Simulation summary

At the HSE06 on r²SCAN geometries level, an O atom (bonded to 1 In, 2 Ga and 1 Zn; 3.48 Å from the defect) at interstitial H (charge +1; as a hydroxyl; nearest metals Zn at 2.5 Å, In at 2.6 Å, Ga at 3.0 Å, In at 3.0 Å and In at 3.2 Å) in a-InGaZnO₄ (remark: such values missed their lab check; a learned potential made the glass; includes a lasting rearrangement of the glass) shows a ¹⁷O quadrupole coupling C_Q (eQV_zz/h) of 3.03 MHz.